Compound	Symmetry	Case	Method	Remark	Result
Fe7Co	I4/mmm	-	MACE-MPA-0 (machine-learned potential)	without LO-TO splitting	highest zone-center phonon frequency 264 cm-1
ZrNH	F-43m	(110) surface, 8.8 Å film	LDA	-	ionization energy 4.7 eV
AgCu6	Immm	(110) surface, 10.5 Å film	LDA	doubtful: it includes the strain energy of another functional's geometry	surface energy 1.6 J/m2
(10-10) Mo2Zn surface	P-3m1	15.3 Å thick film	PET-MAD-S 1.6 (machine-learned potential)	-	surface energy 3.1 J/m2
(1 0 0) Cs2CdAsH surface	P21/m	14.5 Å thick film	N12-SX	-	ionization energy 2.2 eV
Ga2Al3N5	C2/m	C substituting for N (site 2 of 3), 1 in 20	mBJ	-	net spin moment of the cell 1 μB; largest spin moment on one atom 0.296 μB
MgZnSe2	Pmc21	(010) surface, 7.1 Å film	PBEsol	-	surface energy 0.4 J/m2
CdNb2O6	C2/m	-	HSE06	-	calculated band gap 4.9 eV
(1 0 0) Hf2IrSi2 surface	P4/mbm	6.2 Å thick film	rev-vdW-DF2	doubtful: it includes the strain energy of another functional's geometry	surface energy 2.3 J/m2
HfSi2	C2/c	Gd_Hf, 1 in every 10 substituted	r2SCAN	-	substitution energy 0.4 eV
Nb3Ni5Sb5	P1	-	LDA	-	calculated widest gap near the Fermi level 0.432 eV; calculated gap between filled and empty levels 0.432 eV
In6Al2P5As3	P1	V_As^0 (next to 1 Al and 3 In), 32-atom host supercell	HSE06	-	calculated widest gap near the Fermi level 0.866 eV; calculated gap between filled and empty levels 0.000 eV